DFT results

crystal & symmetry & case & functional & remark & result \\
\hline
monoclinic Y3RuSe & P2_1/m & 99Ru Mössbauer parameters & r²SCAN+rVV10 & - & Ru Mössbauer isomer shift with respect to ruthenium metal 0.16 mm/s; electric quadrupole interaction parameter eQV_zz for ruthenium -0.52 mm/s; Ru-site Vzz -6.66 ×10²¹ V/m²; asymmetry parameter of the electric field gradient at Ru 0.25 \\
rhombohedral Zr3Cr2Mn7 & R-3m & - & r²SCAN & - & Curie temperature 930 K; spin wave stiffness D 1180 meV Å²; micromagnetic exchange constant 16 pJ/m \\
RbInH2 & Cmcm & - & r²SCAN shifted to the HSE06 gap & - & direct-transition absorption coefficient α(589 nm) 17 per μm \\
rhombohedral C21H30AuF6Sb & R3 & 197Au Mössbauer parameters & r²SCAN+rVV10 & - & quadrupolar splitting for Au 5.39 mm/s; Au-site Vzz 50.8 ×10²¹ V/m²; asymmetry parameter of the electric field gradient at Au 0.00 \\
trigonal Rb3Hg2MnCl9 & P-3m1 & - & r²SCAN+U+rVV10 & - & Hg-site Vzz -0.41 ×10²¹ V/m²; asymmetry parameter of the electric field gradient at Hg 0.38; Hg quadrupolar coupling constant CQ (absolute value) 3.80 MHz; highest ν_NQR(Hg) 1.94 MHz \\
triclinic BaP8 & P-1 & - & r²SCAN with spin–orbit coupling & The undoped crystal's own electrons and holes change the coefficient by 10 μV/K or more up to 10¹⁸ per cm³ at 900 K, and the second set's often at heavier doping and lower temperature too. Those values hang on the gap, and on giving electrons and holes the same relaxation time. r2SCAN usually makes a gap too narrow. HSE06 gives these bands a gap of 1.44 eV & intrinsic thermopower along the most conductive direction at 900 K 106 μV K⁻¹; intrinsic thermopower along the second most conductive direction at 900 K -62 μV K⁻¹ \\
triclinic AgSO4 (silver(II) sulfate) & P-1 & at 300 K & r²SCAN & - & intragrain lattice thermal conductivity along a for a grain size of 100 nm 2.7 W/m-K; single-grain lattice thermal conductivity κl (b axis, 100 nm grain) 3.4 W/m-K; κL ∥ c (within one 100 nm grain) 2.8 W/m-K \\
monoclinic Sc4FeIr & C2/c & - & r²SCAN & - & Ir-site Vzz 12.6 ×10²¹ V/m²; asymmetry parameter of the electric field gradient at Ir 0.67; Ir quadrupolar coupling constant CQ (absolute value) 249 MHz; highest ν_NQR(Ir) 133 MHz \\